Computed values

SevenNet-l3i5 (machine-learned potential) gives the (100) surface of V3Ru4Ni (I4/mmm) (6.3 Å film) a surface energy σ of 1.9 J m-2.
PET-OMat-S (machine-learned potential) gives Ir on the Co site (next to 10 Co and 2 Hf) in Co8Hf (I4/mmm) (1 in 24) a substitution energy of -0.2 eV.
LDA predicts that a neutral vacant Ca site in In5AgCa2 (I4/mmm) (32-atom cell) has a density of states within about 0.4 eV of the Fermi energy of 0.502 states/eV per atom.
PET-OMat-S (machine-learned potential) predicts that Zn6Cd4TeS3Se6 (Pm) has a volume per atom of 26 Å³ per atom.
r2SCAN+SOC gives the (110) surface of Y4AgAl3 (P4/mmm) (5.0 Å film) (remark: doubtful: it includes the strain energy of another functional's geometry) a surface energy σ of 1.1 J m-2.
r2SCAN+rVV10 gives a sheet of 1T-PdSe2 (P-3m1) (2 layers) a density of states within about 0.2 eV of the Fermi energy of 0.410 states/eV per atom.
r2SCAN+D3(BJ) predicts that Sn2Hf2S5Se3 (P3m1) has a lattice parameter a of 3.696 Å and a length of lattice vector c of 24.13 Å.
MACE-MPA-0+D3(BJ) (machine-learned potential) gives a sheet of CaMgP2Se6 (R3) (4 layers) a cleavage energy of 0.3 J m-2.
r2SCAN gives Sn substituting for Cu in chalcopyrite CuBSe2 (I-42d) (1 in 8) a lattice parameter a of 5.406 Å, a length of lattice vector c of 9.583 Å, a mean dopant–neighbour distance over the 4 closest atoms of 2.735 Å and a relative change in volume per atom of 3.515 %.
PBEsol gives a (001) film of CoTh (about 8 Å thick, with Ir for the outermost Co) an E_vac − EF of 3.7 eV.
r2SCAN gives In2AgNi (010) (Imm2) (4.3 Å film) an avg. NN distance rNN of 2.548 Å, a slab thickness between the outermost nuclei of 6.782 Å and a closest atom–atom distance of 2.530 Å.
r2SCAN predicts that C on the O site (next to 1 Ta) in Ta3CaBa4O12 (Im-3m) (8.33% C) has a density of states within about 0.4 eV of the Fermi energy of 0.294 states/eV per atom.
PBEsol gives Sb substituting for P (site 6 of 8) in BaP10 (Cmc21) (1 in 60) a substitution energy of 0.9 eV.
r2SCAN gives Ga2Ba3Si4 (C2/m) a volume per atom of 26 Å³ per atom.
r2SCAN+D3(BJ)-ATM predicts that Ti3InS6 (R-3) has a volume per atom of 22 Å³ per atom.
PBEsol predicts that In on the Sn site in SnAlGa5 (P4/mmm) (1 in 4) has a substitution energy of 0.0 eV.
optPBE-vdW predicts that Pd2NiGe4 (R-3m) has a calculated band gap Eg of 0.0 eV.
HSEsol gives CuNi2Ru3 (C2) a density of states within about 0.4 eV of the Fermi energy of 0.800 states/eV per atom.
rVV10 gives a sheet of Ga2Te5 (Cmc21) (1 layer) an effective mass of electrons of 0.23 m0.
PET-OMat-S (machine-learned potential) gives Fe2NdSi2 (101) (I4/mmm) (7.3 Å film) a surface energy σ of 1.9 J m-2.
PBEsol predicts that AlIn4AsSb4 (010) (Imm2) (9.0 Å film) has an electron affinity of 4.0 eV.
TM predicts that TiZrSi4 (110) (Pmma) (7.6 Å film) has a density of states within about 0.2 eV of the Fermi energy of 0.370 states/eV per atom.
HSE06 gives In6Zr5Hf (001) (Immm) (6.6 Å film) an E_vac − EF of 4.0 eV.
WC predicts that a neutral vacant Zn site (13-fold site) in Zn3La2Ba (P4/mmm) (24-atom cell, from the pure elements) (remark: doubtful: it includes the strain energy of another functional's geometry) has an E_f of 1.0 eV.